{"compound": "tetragonal Sc₄WMn₅", "space_group": "No. 123", "system": "treated as non-magnetic", "method": "rVV10", "remark": "doubtful: it includes the strain energy of another functional's geometry", "energy relative to the ferromagnetic start [meV per Mn atom]": 190.1}
{"compound": "orthorhombic CdMnSSe", "space_group": "No. 25", "system": "treated as non-magnetic", "method": "SCAN+rVV10", "remark": "doubtful: it includes the strain energy of another functional's geometry", "energy relative to the ferromagnetic start [meV per Mn atom]": 2285}
{"compound": "tetragonal HfMn₂Ga₅", "space_group": "No. 139", "system": "treated as non-magnetic", "method": "LAK", "remark": "doubtful: it includes the strain energy of another functional's geometry", "energy relative to the ferromagnetic start [meV per Mn atom]": 1639}
{"compound": "tetragonal Mn₂Hf₂CSi₂", "space_group": "No. 139", "system": "treated as non-magnetic", "method": "r²SCAN+SOC", "remark": "doubtful: it includes the strain energy of another functional's geometry", "energy relative to the ferromagnetic start [meV per Mn atom]": 193.9}
{"compound": "cubic MnTcF₆", "space_group": "No. 225", "system": "treated as non-magnetic", "method": "DFT-r2SCAN", "energy relative to the ferromagnetic start [meV per Mn atom]": 4650}
{"compound": "Mn3Pd5", "space_group": "P4/mmm", "system": "no spin", "method": "DFT (LDA)", "remark": "doubtful: it includes the strain energy of another functional's geometry", "energy relative to the ferromagnetic start [meV per Mn atom]": 91.25}
{"compound": "cubic MnHg₃Se₄", "space_group": "No. 215", "system": "ferromagnetic (110) planes stacked antiferromagnetically", "method": "DFT-HSE06", "remark": "doubtful: it includes the strain energy of another functional's geometry", "energy relative to the ferromagnetic start [meV per Mn atom]": 20.87}
{"compound": "orthorhombic MnPd₁₁", "space_group": "No. 71", "system": "treated as non-magnetic", "method": "mBEEF", "remark": "doubtful: it includes the strain energy of another functional's geometry", "energy relative to the ferromagnetic start [meV per Mn atom]": 2870}
{"compound": "monoclinic MgMn₂Hg₂Te₅", "space_group": "No. 8", "system": "ferromagnetic (010) planes stacked antiferromagnetically", "method": "AM05", "remark": "doubtful: it includes the strain energy of another functional's geometry", "energy relative to the ferromagnetic start [meV per Mn atom]": -52.07}
{"compound": "triclinic ZnCdMnNbO₆", "space_group": "No. 1", "system": "ferromagnetic (001) planes stacked antiferromagnetically", "method": "DFT-HSE06", "remark": "doubtful: it includes the strain energy of another functional's geometry", "energy relative to the ferromagnetic start [meV per Mn atom]": -0.44}
{"compound": "orthorhombic Mn₅B₆", "space_group": "No. 65", "system": "treated as non-magnetic", "method": "DFT (LDA)", "remark": "doubtful: it includes the strain energy of another functional's geometry", "energy relative to the ferromagnetic start [meV per Mn atom]": -44.64}
{"compound": "tetragonal LaMnAl₆", "space_group": "No. 123", "system": "ferromagnetic (110) planes stacked antiferromagnetically", "method": "MS-B86bl", "remark": "doubtful: it includes the strain energy of another functional's geometry", "energy relative to the ferromagnetic start [meV per Mn atom]": 129.0}
{"compound": "MnW5", "space_group": "Cmmm", "system": "no spin", "method": "optB86b-vdW", "remark": "doubtful: it includes the strain energy of another functional's geometry", "energy relative to the ferromagnetic start [meV per Mn atom]": 28.18}
{"compound": "La3MnAlS7", "space_group": "P63", "system": "spins alternating (0001) planes", "method": "vdW-DF", "remark": "doubtful: it includes the strain energy of another functional's geometry", "energy relative to the ferromagnetic start [meV per Mn atom]": -121.2}
{"compound": "trigonal PbMn₂F₆", "space_group": "No. 162", "system": "ferromagnetic (0001) planes stacked antiferromagnetically", "method": "DFT-HSE06", "remark": "doubtful: it includes the strain energy of another functional's geometry", "energy relative to the ferromagnetic start [meV per Mn atom]": -1.37}
{"compound": "MnGeSe4", "space_group": "C2/m", "system": "spins alternating (110) planes", "method": "DFT (LDA)", "remark": "doubtful: it includes the strain energy of another functional's geometry", "energy relative to the ferromagnetic start [meV per Mn atom]": 106.2}
{"compound": "tetragonal La₂MnPt₃As₄", "space_group": "No. 115", "system": "treated as non-magnetic", "method": "WC", "remark": "doubtful: it includes the strain energy of another functional's geometry", "energy relative to the ferromagnetic start [meV per Mn atom]": 674.4}
{"compound": "tetragonal BaLa₂MnS₅", "space_group": "No. 140", "system": "ferromagnetic (101) planes stacked antiferromagnetically", "method": "vdW-DF-C09", "remark": "doubtful: it includes the strain energy of another functional's geometry", "energy relative to the ferromagnetic start [meV per Mn atom]": -61.29}
{"compound": "BaMnCO3F2", "space_group": "P63/m", "system": "no spin", "method": "DFT-PBEsol", "energy relative to the ferromagnetic start [meV per Mn atom]": 2660}
{"compound": "hexagonal Hf₆MnAsP", "space_group": "No. 174", "system": "treated as non-magnetic", "method": "DFT (LDA)", "remark": "doubtful: it includes the strain energy of another functional's geometry", "energy relative to the ferromagnetic start [meV per Mn atom]": 0.05}
{"compound": "monoclinic MnO₄", "space_group": "No. 10", "system": "ferromagnetic (010) planes stacked antiferromagnetically", "method": "DFT (LDA)", "remark": "doubtful: it includes the strain energy of another functional's geometry", "energy relative to the ferromagnetic start [meV per Mn atom]": -76.71}
{"compound": "tetragonal MnGaSn", "space_group": "No. 139", "system": "ferromagnetic (100) planes stacked antiferromagnetically", "method": "optB86b-vdW", "remark": "doubtful: it includes the strain energy of another functional's geometry", "energy relative to the ferromagnetic start [meV per Mn atom]": 40.00}
{"compound": "hexagonal ZrMn₆AlIn₃Sn₂", "space_group": "No. 187", "system": "ferromagnetic (10-11) planes stacked antiferromagnetically", "method": "MS-PBEl", "remark": "doubtful: it includes the strain energy of another functional's geometry", "energy relative to the ferromagnetic start [meV per Mn atom]": 17.82}
{"compound": "MnPdPtO6", "space_group": "P-31c", "system": "no spin", "method": "SCAN+rVV10", "energy relative to the ferromagnetic start [meV per Mn atom]": 2464}